DFT results

Within DFT (LDA), BaAsO₃ (Fm3̄m) is found to have a hole mass (harmonic mean over directions) of 0.611 m_e.

Within rMS-RPBEl, PbGe₅P₆ (Cm) (remark: doubtful: it includes the strain energy of another functional's geometry) is found to have a formation energy of 0.11 eV per atom.

Within PET-OMAD-S (machine-learned potential), Nb₄Pt (Fmmm) is found to have a volume of 17.0 Å³ per atom.

Within DFT (LDA), NaSrP (P6̄2m) is found to have a volume of 23.8 Å³ per atom.